Calculated properties

formula	case	method	remark	result
free-standing (010) slab of antipolar orthorhombic (Pbca) HfO2 with 6 cation layers	indexed on a 10.0 × 5.2 × 5.0 Å cell, at +1.5% biaxial strain, bare	r2SCAN+rVV10	not checked against measurements; the k-mesh can miss a band edge	ionisation energy (mean of both faces) 8.37 eV; electron affinity (mean of both faces) 3.83 eV; theoretical band gap (counting any surface states) 4.55 eV
freestanding Hf0.5Zr0.5O2 membrane with (010) faces and 5 cation layers, derived from the monoclinic P21/c polymorph	Hf and Zr in alternate planes, bare	one-shot HSE06 on r2SCAN+rVV10 orbitals and geometries	this method missed its lab check; it may have no barrier to the lower form; only metastable; the k-mesh can miss a band edge	ionisation energy (from the bulk band edge, face with the higher vacuum level) 8.89 eV; ionisation energy (from the bulk band edge, face with the lower vacuum level) 8.71 eV
Pca2_1 ZrO2 (001) slab in vacuum (6 cation layers)	polar axis c, in-plane lattice relaxed, with areas as cut, bare, faces named by its polarization as cut	HSE06 on r2SCAN+rVV10 geometries	not checked against measurements; the film left that phase as it relaxed, and what it became depends on the search; the k-mesh can miss a band edge	ionisation energy (polarization's positive face) 9.03 eV; ionisation energy (polarization's negative face) 9.02 eV; electron affinity (polarization's positive face) 3.29 eV; electron affinity (polarization's negative face) 3.28 eV; theoretical band gap (counting any surface states) 5.74 eV